DFT results

r²SCAN predicts that the AlSb(001)/NbRh interface has an interfacial energy γ of 0.29 J m-2. r²SCAN predicts that the Ge(111)/Er5Si3 interface has an interfacial energy γ of -0.55 J m-2. r²SCAN predicts that CrB2 on 4H-SiC(0001) has an interfacial energy γ of 1.80 J m-2. r²SCAN predicts that the 6H-SiC(0001)/InP3 interface has an interfacial energy γ of 1.68 J m-2. r²SCAN gives the 3C-SiC(110)/TiSi interface an interfacial energy γ of 2.59 J m-2. r²SCAN gives the β-Ga2O3(-201)/VH2 interface an interfacial energy γ of -0.88 J m-2. r²SCAN gives the InGaP2(001)/Ir interface an interfacial energy γ of 0.46 J m-2. r²SCAN predicts that TaSi2 on O-terminated diamond(001) has an interfacial energy γ of -1.76 J m-2.